## Cs2PbBr3Cl in Immm
r²SCAN+rVV10 results
volume per atom: 42 Å^3/atom